Mo_3 on the (101) surface of α-cristobalite SiO2 bearing 4.9 Cl atoms per nm² (lowest form found, unreacted with the surface) was studied in rev-vdW-DF2 (remark: the same calculation in r2SCAN+rVV10 missed its lab check; rests on an intact structure that is metastable against reacting with the surface), where its −E_form per atom of the adsorbed cluster, relative to isolated adatoms (positive = stable) equals 2.34 eV, its energy required to detach a single atom from the cluster onto the bare surface as an isolated adatom equals 2.71 eV, its E/atom above the bulk metal equals 4.18 eV and its E_b/n relative to isolated gas-phase atoms (positive = bound) equals 2.58 eV. Ti on In's site next to a vacancy of In in bixbyite In2O3 (Ia-3) (charge -1, spin 1/2, on the In site with 6 O at a mean 2.18 Å and the In site with 6 O at a mean 2.19 Å, about C1 symmetry, nucleus: In with 6 O at 2.11 to 2.23 Å, 2.23 Å from the atom with the most spin) was studied in PBEsol on HSE06 geometries (remark: this charge is never the stable one), where its NQCC of ¹¹⁵In equals 123 MHz and its Voronoi spin population of the atom equals -0.004 electrons. The reaction Si-H* + B2H6 → Si-B2H5* + H2 on Si(110) covered by a monolayer of hydrogen (one atom bound to each uppermost Si) (1.25 nm² cell) was studied in r2SCAN+rVV10 (remark: not checked against measurements), where its ΔE_r for non-interacting reactants going to non-interacting products equals 0.13 eV. Within HSE06, a Si antisite on the C site (Si_{C}) in 3C-carborundum (in its lowest form at each charge) (remark: not checked against measurements) is found to have a change in defect formation energy at -1.5% volumetric strain under hydrostatic deformation, charge state +1, Fermi level at the VBM of 319 meV, a change in defect formation energy at +1.5% volumetric strain under hydrostatic deformation, charge state +1, Fermi level at the VBM of -311 meV, a ΔE_f at -2% biaxial strain in the (001) plane, lowest-energy defect orientation, q = +1, E_F = E_VBM of 559 meV, a ΔE_f at +2% biaxial strain in the (001) plane, lowest-energy defect orientation, q = +1, E_F = E_VBM of -461 meV, a formation enthalpy change of the defect in charge state +1 with uniaxial loading along [110] to -1% strain, preferred orientation, Fermi energy at the valence-band edge of 154 meV and a formation enthalpy change of the defect in charge state +1 with uniaxial loading along [110] to +1% strain, preferred orientation, Fermi energy at the valence-band edge of -134 meV. An F atom (bonded to 3 W of the surface; one of 2 alike) of reacted SF6 (split into FS (on W) and 5 × F (on W)) on bare (110)-oriented tungsten surface (coverage 0.88 per nm²) was studied in r2SCAN+rVV10 (remark: other products may be lower), where its closest F–W contact distance to the surface equals 2.10 angstrom, its d_max(F–W_surf) equals 2.43 angstrom and its height above the topmost non-hydrogen atom of the adsorbate-free surface equals 1.5 angstrom. a free-standing (110) film of 10 cation layers cut from rock salt (Fm-3m) MgO (2×2 cell, with 7 H2O taken up on each face per 50 Å² cell) was studied in r2SCAN+rVV10 (remark: the same calculation in HSE06 missed its lab check; some molecules are loosely bound and turn easily; sensitive to the arrangement of H; the k-mesh can miss a band edge), where its ionisation potential from the bulk valence band maximum averaged over the two faces equals 7.12 eV. Within r2SCAN, an isolated [010] nanowire with a diameter of 0.6 nm, made of NiSi (nickel monosilicide) (Pnma) (8 atoms per repeat, as Ni4Si4) is found to have a mean relative bond-length change Δd/d_0 on relaxing the ideal bulk-truncated structure of -3.4 % and a maximum transverse internuclear separation d_max in the wire of 5.1 angstrom. monoclinic (P21/c) ZrO2 with Y on 12.5% of the cation sites and compensating vacancies on 3.12% of the O sites, with the dopants clustered on neighbouring sites (stress-free, Zr28Y4O62 cell) was studied in r2SCAN, where its pseudocubic lattice parameter, shortest axis equals 5.206 angstrom, its intermediate pseudocubic lattice parameter equals 5.233 angstrom and its longest pseudocubic lattice parameter equals 5.367 angstrom.